First-principles data

According to hybrid DFT (HSE06), Pd2AuCu2 [Cmcm] has a density of states within about 0.4 eV of the Fermi level of 0.244 states/eV per atom. At the r²SCAN+D3(BJ)-ATM level, La3Pd4Zn4 [C2/m] shows a density of states within about 0.4 eV of the Fermi level of 0.517 states/eV per atom. According to DFT (PBEsol), Zr_Ti in Ir5 Sc4 Ti1 [P4/mmm, no. 123] (1 out of 4) has a density of states within about 0.4 eV of the Fermi level of 0.460 states/eV per atom. According to DFT (r2SCAN), W substituting for Pt in fluorite-type PtSn2 [Fm-3m] (1 in 8) has a density of states within about 0.4 eV of the Fermi level of 0.390 states/eV per atom.